- Cd2I2BrCl, freestanding sheet: r2SCAN+D3(BJ) (remark: doubtful: it includes the strain energy of another functional's geometry) mixing enthalpy ΔH_mix with respect to Cd2I3Cl and Cd2Br3Cl in the same 2D structure 0.291 meV/atom
- tetragonal ordered Mg0.5Zn0.5Ag3 (#123), Al atom occupying a Mg lattice site, substitution level 1/4: LDA (remark: doubtful: it includes the strain energy of another functional's geometry) substitution energy E_sub 0.20 eV
- hexagonal WTaS4 (#187), Cr atom occupying a Ta lattice site, biaxial ε∥ = +1% on (0001), doping level 1/4: PBE+D3(BJ) density of states within about 0.4 eV of the Fermi energy 0.267 states/eV per atom, spin polarisation of the electronic states near the Fermi level -27.26 %, total magnetization of the cell 0.949 Bohr magnetons, maximum site-projected spin moment 1.364 Bohr magnetons
- B4 magnesium oxide, neutral Mg vacancy, +2.25% biaxial (0001) strain, 36-atom supercell, O-rich conditions: MACE-MPA-0 (machine-learned potential) (remark: doubtful: it relaxed to a cell whose proportions differ from the given one's by over 8%) defect formation energy 1.73 eV
- rhombohedral YNaAsBr(11-20) surface (#160), 12.4-Å-thick slab: LDA average nearest-neighbor distance ⟨dNN⟩ 2.763 Å, film thickness t from the outermost nuclear positions 10.71 Å, minimum distance between any two atoms 2.623 Å
- cubic ZnMgAl4O8 (#216): LDA Al2ZnO4–Al2MgO4 mixing energy (Fd-3m endmembers as reference) -1.620 meV/atom
- monoclinic Pb3Se2Te(010) surface (#11), 4.4-Å-thick slab: GGA-PBEsol surface formation energy 0.27 J/m^2
- monoclinic Mo2W2S7Se (#8), neutral Se antisite on the W site (next to 6 S), vs. pure elements, 24 atoms/cell: PBE+D3(BJ) defect formation energy 6.01 eV
- rhombohedral W2Zr2C3 (#160): vdW-DF-C09 density of states within about 0.4 eV of the Fermi energy 0.387 states/eV per atom
- MnP2SnSe4S2, freestanding sheet: LDA CBM effective mass 1.20 m_0
- rutile ruthenium dioxide(001) surface, 7.7-Å-thick slab: GGA-PBEsol density of states within about 0.2 eV of the Fermi energy 0.487 states/eV per atom
- KNaTe (Pnma), (001) surface, 9.4 Å film: PBE0@PBE calculated band gap 3.17 eV
- SnSi4C5 (R3m), neutral Sn-on-Si antisite (site 1 of 4), 40-atom cell, from the pure elements: PET-OMat-S+D3(BJ) (machine-learned potential) defect formation energy 2.50 eV
- monoclinic Ga3SeS2 (#12): r2SCAN+rVV10 hole effective mass mh* harmonically averaged over directions 0.404 m_0
- orthorhombic AuSrAs (#63), Si atom occupying an As lattice site, +3% biaxial strain in the (10-10) plane (indexed on the ordered cell), 1 in 8: r2SCAN+D3(BJ) (remark: doubtful) total magnetization of the cell 0.445 Bohr magnetons, maximum site-projected spin moment 0.039 Bohr magnetons
- In2AlP3 (P3m1), neutral P vacancy (next to 3 Al and 1 In), 24-atom cell, from the pure elements: SevenNet-0 (machine-learned potential) defect formation energy 2.88 eV